Simulation summary

When monoclinic H4MnO2BrCl (Cm) (ε_[010] = +0.5%, uniaxial) is calculated with HSE, the highest spin magnetic moment among all atomic sites is 4.599 μB.